- Eu2SiO4 (Pnma): r²SCAN electron effective mass along [010] 0.41 mₑ, electron effective mass along the c axis 0.43 mₑ, electron effective mass along the a axis 0.59 mₑ
- Sr6YRh(BO3)6 (R-3): r²SCAN effective mass of conduction electrons within the a–b plane 7.8 mₑ, electron effective mass along the c axis 16 mₑ
- C14H9Cu2N5S2 (P21): r²SCAN+rVV10 electron effective mass along [010] 1.9 mₑ, electron effective mass along the a axis 6.9 mₑ, electron effective mass perpendicular to the ab plane 38 mₑ
- WMo2Te6 (P3m1): r²SCAN+rVV10 effective mass of conduction electrons within the a–b plane 0.57 mₑ, electron effective mass along the c axis 1.1 mₑ
- BiPS4 (Ibca): r²SCAN+rVV10 electron effective mass along [010] 0.30 mₑ, electron effective mass along the a axis 0.50 mₑ, electron effective mass along the c axis 1.2 mₑ
- Rb3K(TeO3)2 (P-3m1): r²SCAN effective mass of conduction electrons within the a–b plane 1.0 mₑ, electron effective mass along the c axis 2.6 mₑ
- CH4LaNaO7P2 (P21/c): r²SCAN+rVV10 electron effective mass at 5° from the a axis 23 mₑ
- W3Se2S4 (P-6m2): r²SCAN+rVV10 effective mass of conduction electrons within the a–b plane 0.30 mₑ
- K2ScNpSe4 (P2/m): r²SCAN+rVV10 electron effective mass along [010] 0.44 mₑ, electron effective mass at 2° from the a axis 0.66 mₑ, electron effective mass at 2° from the normal to the ab plane 1.2 mₑ
- BiTi4S8 (C2): r²SCAN electron effective mass along [010] 0.51 mₑ, electron effective mass at 8° from the a axis 8.1 mₑ, electron effective mass at 8° from the normal to the ab plane 28 mₑ
- K2Cd(CO3)2 (R-3m): r²SCAN effective mass of conduction electrons within the a–b plane 0.49 mₑ, electron effective mass along the c axis 1.1 mₑ
- Sc2NpO6 (P42/mnm): r²SCAN effective mass of conduction electrons within the a–b plane 18 mₑ, electron effective mass along the c axis 16 mₑ
- Tl2WO4 (P-3m1): r²SCAN effective mass of conduction electrons within the a–b plane 0.98 mₑ, electron effective mass along the c axis 1.5 mₑ
- SrAgScSe2S (Cmcm): r²SCAN electron effective mass along the a axis 0.48 mₑ, electron effective mass along [010] 1.3 mₑ, electron effective mass along the c axis 1.8 mₑ
- Na3Y2PuO6 (C2/m): r²SCAN electron effective mass along [010] 29 mₑ
- Na4MoO5 (P-1): r²SCAN m_e* at 28° from the (100) plane normal 9.8 mₑ, electron mass 7° off the [01−1] direction 16 mₑ